compound & space group & method & 44 component of the elastic stiffness tensor in Voigt notation [GPa] & 55 component of the elastic stiffness tensor in Voigt notation [GPa] & 66 component of the elastic stiffness tensor in Voigt notation [GPa] & 14 component of the elastic stiffness tensor in Voigt notation [GPa] & 15 component of the elastic stiffness tensor in Voigt notation [GPa] & 16 component of the elastic stiffness tensor in Voigt notation [GPa] \\
\hline
Fe$_{3}$Cr$_{12}$S$_{20}$ & P-1 & r²SCAN & 41.5 & 59.8 & 50.7 & 1.1 & 1.9 & 5.5 \\